DFT results

compound	space group	case	theory	remark	result
bare W(110) slab	-	reaction MoO2Cl2 → MoO2Cl2* (between the inhibitors) at a full inhibitor layer of pyridine (bound by pyridine → C5H4N* + ½ H2; 4.7 per nm²), 1.48 nm² supercell, gas pressure 10 Pa	transition-state theory on rev-vdW-DF2//r²SCAN+rVV10	not checked against measurements; from a constrained structure, not a true saddle; the adsorbed precursor is ionized, so this holds only at about one per cell; the inhibitors move aside, over an unknown barrier; the top may be a constrained point on the way into the layer; with estimated vibrations	log k (base 10, k in s⁻¹) for the surface reaction from the adsorbed state at 400 °C 7.5
dissociation step *CH₂CNCH₂ → *CH₂N + *CH₂C on the (110) facet of RhAl terminated by both Al and Rh	-	-	RPBE//rev-vdW-DF2	not checked against measurements	energy of reaction with all species adsorbed separately 0.01 eV
β-Ga₂O₃ (C2/m) with substitutional Cl_O at a concentration of 1.6×10²¹ cm⁻³ (2.78% of O sites)	-	uncharged dopants in a regular array, each next to 3 gallium atoms (1 in tetrahedral positions), r2SCAN lattice as before doping, mirror-only site symmetry, SOC ignored	r²SCAN	not checked against measurements	impurity scattering potential for electrons (rms matrix element times cell volume) at q = 0.67 Å⁻¹ and 1.21 eV from the conduction band edge 28 eV Å³
SiC (carborundum)	P6₃mc	one Se atom replacing one Si atom at the (4,2)-type single Shockley SF on (0001), 6H polytype, Zhdanov stacking sequence running towards the silicon face, in the 0 charge state	r²SCAN	not checked against measurements; a lower structure may be missing	ΔE_seg (site adjacent to the fault plane, nearest position, negative = segregation favored) 0.116 eV; ΔE_seg (most favorable site near the fault, negative = segregation favored) -0.001 eV